Simulation summary

- TiCo₃Ga₄ in P4/mmm, on the lattice of MnCo3Ga4: r2SCAN (remark: doubtful: a control may not isolate what it is meant to, or may not be quite as described) average distance from each atom to its closest neighbor 2.481 Å, mean distance d_avg of the 14 nearest atoms from the Ti site 2.814 Å
- wurtzite cadmium oxide in P6₃mc, started as Cmc21: HSE12s calculated minimum vertical band gap 1.403 eV [experiment: CdO (Fm-3m): smallest direct gap 2.26 eV (polycrystal, optical, degenerate n-type, annealed at 900 C, Burstein-shifted, photocurrent spectroscopy)]
- Mg₅S₃Se₂ in Cm: BLYP (remark: doubtful) harmonic mean of the directional hole effective masses 1.056 m0
- MgScCu₂ in Fm3̄m, +2% biaxial strain in the (111) plane: r2SCAN unit-cell edge length a 6.409 Å, calculated density 4.956 g/cm3, average distance from each atom to its closest neighbor 2.711 Å, shortest Cu–neighbor distance in the first coordination shell 2.703 Å, longest Cu bond length in the first coordination shell 2.799 Å, strain perpendicular to the (111) plane -1.109 %
- Ir2Co4AlGa5 in I4/mmm: SevenNet-l3i5 (machine-learned potential) (remark: without LO-TO splitting) ω_max(Γ) 319 cm-1
- NaLiCdO₂ in C2/m, +0.75% biaxial strain in the (001) plane: HSEsol calculated energy gap 2.43 eV
- Ba₂IrPdO₆ in Fm3̄m, on the lattice of Ba2IrNiO6: HISS total magnetic moment per atom 0.50 μB per atom
- K₂MoOF₅ in I4mm: DD-r2SCANH calculated energy gap 7.00 eV